rutile-type zirconium oxide (P4_2/mnm) by DFT-r2SCAN → E − E(P3121) -340.1 meV/atom
boric oxide-II by BLYP (remark: doubtful: it includes the strain energy of another functional's geometry) → E − E(P3121) 86.67 meV/atom